Computed values

Q: What does ωB97M-V/C-PCM//B3LYP-D4 give for the aqueous reaction HF + H14OSi9 (SMILES O[Si]12[SiH2][SiH]3[SiH2][SiH]([SiH2][SiH]1[SiH2]3)[SiH2]2) → H15FOSi9 (SMILES O[Si]1(F)[SiH2][SiH]2[SiH2][SiH]([SiH3])[SiH2][SiH]1[SiH2]2) (undissociated molecules at 1 mol/L in pure water, no explicit solvent) (remark: checked against only a few measurements)?
A: The Gibbs energy of reaction at 25 °C is -105.2 kJ/mol.